1. initially unpassivated rhodium (100) surface with bromine adsorbed to an areal density of 10.5 atoms/nm², reaction HBr(g) → Br(surface) + 1/2 H2(g), 1.15 nm² cell: r2SCAN+rVV10 (remark: this method missed its lab check; a rebuilt layer, which a real surface needn't reach; its electronic state is in doubt; r2SCAN+rVV10's magnetism here may be an artefact) mean ΔE_rxn from zero up to this coverage -1.29 eV
2. polar orthorhombic (Pca21) HfO2 with Sc on 6.25% of the cation sites and compensating vacancies on 1.56% of the O sites, (001) film at 0% biaxial strain, one quasi-random Hf30Sc2O63 cell, uniform polarization reversal through the tetragonal structure: HSE06 on r2SCAN+rVV10 geometries calculated bandgap (at the transition state) 5.67 eV